DFT results

pyrochlore lutetium stannate by r2SCAN, without spin-orbit coupling -> electron effective mass 0.34 electron masses
Cd2 In1 Na1 S4 (space group I-42m) by r2SCAN, without spin-orbit coupling, over all directions -> electron effective mass 0.22 electron masses
Ga1 In1 S2 (space group P63mc) by HSE06 with spin-orbit coupling where it matters, over all directions -> electron effective mass 0.21 electron masses
NaAgGaAlO4 (space group P3m1) by r2SCAN+rVV10, without spin-orbit coupling, over all directions -> electron effective mass 0.60 electron masses
Al1 Ge1 S1 (space group R-3m) by HSE06 with spin-orbit coupling where it matters, over all directions -> electron effective mass 0.55 electron masses
Hf1 S4 Sn1 Sr1 (space group Pnma), carriers: electrons by HSE06 with spin-orbit coupling where it matters, over all directions -> electron effective mass 0.62 electron masses
Al2 C7 N2 Si7 (space group P3m1) by HSE06 with spin-orbit coupling where it matters, over all directions -> electron effective mass 0.45 electron masses
ScAlO3 (space group P63/mmc) by r2SCAN, without spin-orbit coupling, over all directions -> electron effective mass 1.53 electron masses
Cu1 Lu1 Se1 Te3 Zn2 (space group R3m), carriers: electrons by HSE06 with spin-orbit coupling where it matters, over all directions -> electron effective mass 0.52 electron masses
F6 Ga3 Na1 O8 Se2 (space group R-3m) by r2SCAN meta-GGA -> electron effective mass 0.57 electron masses
Ge1 S1 Sb1 (space group P2221), carriers: electrons by HSE06 with spin-orbit coupling where it matters, over all directions -> electron effective mass 0.60 electron masses
Ba2 Ga2 Ge1 N8 P2 (space group Pmn21) by r2SCAN+rVV10, without spin-orbit coupling, over all directions -> electron effective mass 0.43 electron masses
La4 Pb1 S8 Sn1 (space group I-4), carriers: electrons by HSE06 with spin-orbit coupling where it matters -> electron effective mass 0.56 electron masses
rock-salt tin telluride (space group Fm-3m) by HSE06 with spin-orbit coupling where it matters, over all directions -> electron effective mass 0.14 electron masses
Cd5 S1 Te4 (space group R3m), carriers: both by HSE06 with spin-orbit coupling where it matters, over all directions -> electron effective mass 0.14 electron masses
S1 Sb1 Sc1 Se2 (space group I4/m), carriers: electrons by HSE06 with spin-orbit coupling where it matters, over all directions -> electron effective mass 0.70 electron masses
Ba1 Pb1 Se2 (space group I41/amd), carriers: both by HSE06 with spin-orbit coupling where it matters -> electron effective mass 0.32 electron masses
alpha-germanium selenide, carriers: electrons by HSE06 with spin-orbit coupling where it matters, over all directions -> electron effective mass 0.11 electron masses
CdZnInOF5 (space group Pna21) by r2SCAN+rVV10, without spin-orbit coupling, over all directions -> electron effective mass 0.39 electron masses
Hg2SnSiP4 (space group I-4) by HSE06 with spin-orbit coupling where it matters, over all directions -> electron effective mass 0.09 electron masses
Br2 Ca2 O1 (space group Pnma) by r2SCAN, without spin-orbit coupling, over all directions -> electron effective mass 0.43 electron masses
Tl2O (space group P-3m1) by HSE06 with spin-orbit coupling where it matters -> electron effective mass 0.21 electron masses
Ge3 In1 Te1 (space group P63mc) by HSE06 with spin-orbit coupling where it matters, over all directions -> electron effective mass 0.10 electron masses
Ge1 Li1 N1 O3 Zn2 (space group Pmn21) by r2SCAN meta-GGA -> electron effective mass 0.31 electron masses